| crystal | space group | system | functional | remark | result |
|---|---|---|---|---|---|
| SnPb₂STe₂ | C2/m, No. 12 | C2/m order | HSE06 | - | density 7.301 g/cm³; mean distance to the nearest neighbour 3.045 Å; lattice constant a 7.721 Å; lattice constant b 13.32 Å; lattice constant c 7.719 Å; β of the conventional cell 109.9 ° |
| Ru₄Co₂MnNi | Amm2, No. 38 | - | r²SCAN | doubtful | density 10.62 g/cm³; mean distance to the nearest neighbour 2.556 Å; lattice constant a 4.195 Å; lattice constant b 5.370 Å; lattice constant c 8.830 Å; mean distance from the Mn site to its 12 nearest neighbours 2.607 Å |